Computed values

1. ZrZn in Pm-3m: PBE mass per unit volume 6.99 g/cm3, decomposition energy ΔEd (compound minus competing phases) -47 meV per atom, cohesive energy of the solid 3.94 eV atom⁻¹, density of states at the Fermi level 0.20 per eV per atom
2. KNiAs in P4/nmm, No. 129: r2SCAN+rVV10 mass per unit volume 4.48 g/cm3, cohesive energy of the solid 3.34 eV atom⁻¹, density of states at the Fermi level 0.755 per eV per atom
3. HfCuSn in P6_3mc, No. 186: r²SCAN mass per unit volume 10.88 g/cm3, decomposition energy ΔEd (compound minus competing phases) -27 meV per atom, cohesive energy of the solid 4.80 eV atom⁻¹, density of states at the Fermi level 0.33 per eV per atom
4. RbTaF6 in Fm-3m, No. 225: r²SCAN mass per unit volume 3.00 g/cm3, decomposition energy ΔEd (compound minus competing phases) 27 meV per atom, cohesive energy of the solid 5.24 eV atom⁻¹
5. LaNiO3 in Pm-3m: r²SCAN mass per unit volume 7.33 g/cm3, decomposition energy ΔEd (compound minus competing phases) 22 meV per atom, cohesive energy of the solid 5.89 eV atom⁻¹, density of states at the Fermi level 0.10 per eV per atom [measured: LaNiO3 (rhombohedral, R-3c): density 7.219 g/cm³]
6. Nb2C in P-3m1, No. 164: r2SCAN+rVV10 mass per unit volume 7.80 g/cm3, decomposition energy ΔEd (compound minus competing phases) 11 meV per atom, cohesive energy of the solid 7.68 eV atom⁻¹, density of states at the Fermi level 0.28 per eV per atom [measured: density 7.86 g/cm³ (Mo2C type, pycnometer); Nb2C (hexagonal, P63/mmc): cohesive energy 8.1 eV per atom (atomization energy from thermochemical data at 298 K)]
7. IrVO4 in Pmmm, No. 47: r²SCAN mass per unit volume 8.30 g/cm3, decomposition energy ΔEd (compound minus competing phases) 33 meV per atom, cohesive energy of the solid 5.63 eV atom⁻¹, density of states at the Fermi level 0.30 per eV per atom
8. ScCuSn in F-43m: PBE mass per unit volume 6.21 g/cm3, cohesive energy of the solid 4.15 eV atom⁻¹, density of states at the Fermi level 0.18 per eV per atom
9. SmZn4 in C2/m, No. 12: PBE mass per unit volume 7.56 g/cm3, decomposition energy ΔEd (compound minus competing phases) 26 meV per atom, density of states at the Fermi level 0.39 per eV per atom
10. Cs3RhPb4 in P4/mmm, No. 123: r²SCAN mass per unit volume 5.47 g/cm3, decomposition energy ΔEd (compound minus competing phases) 90 meV per atom, cohesive energy of the solid 2.60 eV atom⁻¹, density of states at the Fermi level 0.68 per eV per atom
11. SrAs3 in C2/m, No. 12: r2SCAN+rVV10 mass per unit volume 4.88 g/cm3, decomposition energy ΔEd (compound minus competing phases) 79 meV per atom, cohesive energy of the solid 3.45 eV atom⁻¹
12. CsNa2P in Fm-3m, No. 225: r2SCAN+rVV10 mass per unit volume 3.28 g/cm3, cohesive energy of the solid 1.97 eV atom⁻¹